DFT results

[DFT-r2SCAN] fluorine substituting for oxygen in amorphous In₂O₃, defect charge +1, fluoride anion with In–F bonds of 2.11 Å, 2.15 Å and 2.27 Å (remark: a learned potential made the glass): highest harmonic vibrational frequency of the defect atoms (host fixed) = 479 cm⁻¹, Bader effective charge of that F = -0.80 e